Simulation summary

1. glassy In₂O₃, O atom (bonded to 4 In; 3.88 Å from the defect) at an O vacancy (charge +2; the missing O was bonded to 3 In; nearest metals In at 2.4 Å, In at 2.6 Å, In at 2.8 Å, In at 3.8 Å and In at 3.9 Å): r²SCAN (remark: such values missed their lab check; a learned potential made the glass) NQCC C_Q for ¹⁷O 2.27 MHz, EFG asymmetry parameter η 0.12
2. monoclinic (P21/c) Hf0.5Zr0.5O2 with Ga on 6.25% of the cation sites and compensating vacancies on 1.56% of the O sites, clamped to the polar phase's (111) plane at +3% biaxial strain, in its own lowest orientation, one quasi-random Hf15Zr15Ga2O63 cell: r²SCAN (remark: not checked against measurements) pseudocubic lattice parameter, shortest axis 4.994 Å, pseudocubic lattice parameter b_pc, with a_pc ≤ b_pc ≤ c_pc 5.171 Å, longest pseudocubic lattice parameter 5.314 Å